Compound	Space group	System	Theory	Remark	Result
4H-SiC	-	complex of antisite Si on the C sublattice and a C vacancy (SiC–VC), 4H polytype, charge +1, spin 1/2, on the quasi-cubic site of C and the quasi-cubic site of C, about C1 symmetry, nucleus: C with 4 Si at 1.84 to 1.91 Å, 1.84 Å from the atom with the most spin	r2SCAN on HSE06 geometries	-	net spin on the atom (in its Voronoi cell) 0.035 electrons
low quartz (SiO2)	-	complex of Sn incorporated on the Si sublattice and an O vacancy (SnSi–VO), charge +1, spin 1/2, about C1 symmetry, nucleus: Sn with 3 O at 1.93 to 1.95 Å, part of the defect and with the most spin	DFT-HSE06	this charge is never the stable one	net spin on the atom (in its Voronoi cell) 0.625 electrons; net s spin on the atom (in its PAW sphere) 0.275 electrons; net p spin on the atom (in its PAW sphere) 0.186 electrons; net d spin on the atom (in its PAW sphere) 0.004 electrons; net f spin on the atom (in its PAW sphere) 0.011 electrons
monoclinic HfO2	-	native O interstitial (O(i)), charge -1, spin 1/2, about C1 symmetry, nucleus: Hf with 8 O at 2.06 to 2.31 Å, 2.1 Å from the atom with the most spin	r2SCAN on HSE06 geometries	this charge is never the stable one	net spin on the atom (in its Voronoi cell) -0.014 electrons
beta-Si3N4	#176	Fe interstitial (Fe(i)), charge +1, spin 3/2, about S6 symmetry, nucleus: Fe with 6 N at 2.44 Å, part of the defect and with the most spin	PBEsol on HSE06 geometries	-	net spin on the atom (in its Voronoi cell) 2.876 electrons
Si	-	Sb–vacancy pair (SbSi–VSi), charge -2, spin 1/2, about D3d symmetry, nucleus: Si with 4 Si at 2.36 to 2.37 Å, 6.06 Å from the atom with the most spin, mean of 6 alike	DFT-HSE06	probably depends on the cell's size; sensitive to the k-mesh	net spin on the atom (in its Voronoi cell) 0.007 electrons; net s spin on the atom (in its PAW sphere) 0.001 electrons; net p spin on the atom (in its PAW sphere) 0.003 electrons
zinc-blende Si0.5Ge0.5	-	complex of B incorporated on the Si sublattice and a Si vacancy (BSi–VSi), an ordered alloy, charge 0, spin 1/2, about Cs symmetry, nucleus: Ge with 3 Si at 2.41 to 2.46 Å, 3.7 Å from the atom with the most spin, mean of 2 alike	DFT-HSE06	-	net spin on the atom (in its Voronoi cell) 0.062 electrons; net s spin on the atom (in its PAW sphere) 0.010 electrons; net p spin on the atom (in its PAW sphere) 0.025 electrons; net d spin on the atom (in its PAW sphere) 0.002 electrons
AlN	-	C interstitial (C(i)), charge +1, spin 1/2, about Cs symmetry, nucleus: N with 4 Al at 1.86 to 1.91 Å, 3.73 Å from the atom with the most spin, mean of 2 alike	r2SCAN on HSE06 geometries	-	net spin on the atom (in its Voronoi cell) 0.016 electrons